Simulation summary

According to PBE, tetragonal HfO2 has an enthalpy of formation of -3.51 eV atom⁻¹. In experiments on HfO2 (phase not stated), the formation enthalpy is -1136 kJ/mol.
At the PBEsol level, the (010) surface plane of ordered TiSn0.5Ge0.5O4 (Immm) (9.8-Å-thick slab) shows a γ_surf of 1.12 J/m².
At the revPBE level, the (010) surface plane of ordered Sb2S1.5Te1.5 (C2/m) (8.1-Å-thick slab) (remark: doubtful: it includes the strain energy of another functional's geometry) shows a γ_surf of 0.18 J/m².
At the r²SCAN level, the (100) surface of NbWCr2N2 (P4/nmm) (9.0 Å film) (remark: doubtful) shows a work function φ of 4.21 eV.
At the PBEsol level, the B_C defect in 3C-SiC (F-43m) (1/27 substitution) (remark: doubtful: the moment doesn't fit the electron count, so bands are partly filled on this k-mesh) shows a total spin moment per cell of 0.777 Bohr magnetons and a largest local magnetic moment (spin contribution) of 0.124 Bohr magnetons.
At the PBEsol level, a neutral C vacancy in Nb2C (P-3m1) (under -1% of biaxial strain in the (0001) plane, 27-atom cell) shows an average outward relaxation of the first-neighbor shell around the defect of 0.039 Å and a maximum host-atom displacement of 0.045 Å.
According to rev-vdW-DF2, the V_Te× defect (next to 3 Mo) in MoTaTe4 (P-6m2) (calculated in a cell of 24 atoms) (remark: doubtful: the cells may differ in a second way, such as a distortion that only some of them made, so their differences needn't come from the stated change) has a density of states within about 0.4 eV of the Fermi energy of 0.579 states/eV per atom.
According to PBE+D3, the (11-20) surface plane of Ga2AlP3 (P3m1) (3.8-Å-thick slab) has an ionization potential of 5.75 eV.